Calculated properties

r²SCAN+rVV10 gives TiSi2NbC4 (space group P3m1) a D(E) averaged from about 0.4 eV below to about 0.4 eV above EF of 0.257 states/eV per atom.
PBEsol gives Pd5AuAg2 (space group Pbam) a D(E) averaged from about 0.4 eV below to about 0.4 eV above EF of 0.895 states/eV per atom.
HSE06 predicts that Au substituting for Ni (11-fold site) in Ni6HfGe4 (space group P-6m2) (1 in 18) has a D(E) averaged from about 0.4 eV below to about 0.4 eV above EF of 0.343 states/eV per atom.
vdW-DF-C09 predicts that Pt substituting for Ag (PtAg) in Ba5Ag (space group P4/mmm) (1 in every 4 substituted) has a D(E) averaged from about 0.4 eV below to about 0.4 eV above EF of 1.126 states/eV per atom.
WC gives fluorite-type PtSn2 (space group Fm-3m) a D(E) averaged from about 0.4 eV below to about 0.4 eV above EF of 0.356 states/eV per atom.
r²SCAN predicts that Ga substituting for Si (GaSi) in SrAuSi (space group P-6m2) (1 in every 8 substituted) has a D(E) averaged from about 0.4 eV below to about 0.4 eV above EF of 0.518 states/eV per atom.
HSE12s predicts that Nb3Pd2Al3 (space group P-62m) has a D(E) averaged from about 0.4 eV below to about 0.4 eV above EF of 0.460 states/eV per atom.
HSE06 predicts that SrNiGe3 (space group I4mm) has a D(E) averaged from about 0.4 eV below to about 0.4 eV above EF of 0.274 states/eV per atom.
PBEsol gives CaTi2O4 (space group Cmcm) a D(E) averaged from about 0.4 eV below to about 0.4 eV above EF of 0.411 states/eV per atom.
HSE06 predicts that ScPd2Ni (space group P4/mmm) has a D(E) averaged from about 0.4 eV below to about 0.4 eV above EF of 0.419 states/eV per atom, a spin polarisation in the vicinity of the Fermi level of -60.99 % and a maximum atom-resolved spin moment of 0.681 μB.
HISS predicts that a substitutional As dopant (AsTi) in hexagonal close-packed Ti (1 in every 36 substituted) has a D(E) averaged from about 0.4 eV below to about 0.4 eV above EF of 0.622 states/eV per atom.
PBEsol predicts that Ca2IrGaO6 (space group C2/m) has a D(E) averaged from about 0.4 eV below to about 0.4 eV above EF of 0.474 states/eV per atom, a spin polarisation in the vicinity of the Fermi level of -26.51 % and a maximum atom-resolved spin moment of 0.758 μB.
PBEsol predicts that a neutral missing Mo atom (Va_Mo) (next to 4 Mo and 4 V) in V2Mo3 (space group R-3m) (supercell size: 35 atoms) has a D(E) averaged from about 0.4 eV below to about 0.4 eV above EF of 0.773 states/eV per atom.
PBEsol predicts that Lu substituting for Sc in ScRhAu2 (space group P4/mmm) (1 in 8) has a D(E) averaged from about 0.4 eV below to about 0.4 eV above EF of 0.176 states/eV per atom.
PBEsol gives La5As4Bi (space group I4/mmm) a D(E) averaged from about 0.4 eV below to about 0.4 eV above EF of 0.187 states/eV per atom.
r²SCAN predicts that Pt9AgCu2 (space group P4/mmm) has a D(E) averaged from about 0.4 eV below to about 0.4 eV above EF of 0.793 states/eV per atom.
r²SCAN gives Sc6AsSe5 (space group C2/m) a D(E) averaged from about 0.4 eV below to about 0.4 eV above EF of 0.527 states/eV per atom.
rMS-RPBEl gives NiAs-type TiS a D(E) averaged from about 0.4 eV below to about 0.4 eV above EF of 0.584 states/eV per atom.
vdW-DF3-opt2 predicts that Sr substituting for Y in CaYIr4 (space group F-43m) (1 in 4) has a D(E) averaged from about 0.4 eV below to about 0.4 eV above EF of 0.792 states/eV per atom.
N12 gives V4InC2Sb (space group P-6m2) a D(E) averaged from about 0.4 eV below to about 0.4 eV above EF of 0.825 states/eV per atom.
HISS gives TiAl3-type Pd3In a D(E) averaged from about 0.4 eV below to about 0.4 eV above EF of 0.255 states/eV per atom.
rev-vdW-DF2 gives V3Pd2 (space group I4/mmm) a D(E) averaged from about 0.4 eV below to about 0.4 eV above EF of 0.908 states/eV per atom.
r²SCAN predicts that a neutral Ni vacancy in NbIrNi4 (space group F-43m) (24-atom cell) has a D(E) averaged from about 0.4 eV below to about 0.4 eV above EF of 0.914 states/eV per atom, a spin polarisation in the vicinity of the Fermi level of -26.06 % and a maximum atom-resolved spin moment of 0.477 μB.
r²SCAN gives Ta3AgAu (space group I4mm) a D(E) averaged from about 0.4 eV below to about 0.4 eV above EF of 0.563 states/eV per atom, a G_VRH of 71.84 GPa, a modulus of elasticity (Hill average) of 191.6 GPa, an enthalpy of mixing ΔH_mix from the I4/mmm end members Ta3Ag2 and Ta3Au2 of -6.074 meV/atom, a Poisson's ratio from the Hill-averaged bulk and shear moduli of 0.334 and a longitudinal wave velocity of the polycrystalline aggregate of 4.232 km/s.